Computed values

We ran PBEsol on r2SCAN+rVV10 geometries on a free-standing (111) film of 6 cation layers cut from polar orthorhombic (Pca21) ZrO2 (polar axis c, with 1 × (OH⁻ added on the positive face and H⁺ added on the negative face), doped with 1 Sr for Zr and 1 O vacancy per 46 Å² cell, dopants in the outermost cation layer at the polarization's negative face) (remark: not checked against measurements; includes a lasting rearrangement of the host) and found that its dopant formation energy with rock-salt SrO as source and monoclinic ZrO2 as sink is -1.292 eV per Sr.